First-principles data

Crystal; Symmetry; System; Functional; Theoretical smallest direct gap [eV]
ordered Hf0.75Zr0.25O2; P-4m2, No. 115; +1.6% biaxial strain parallel to (100); mBJ; 5.401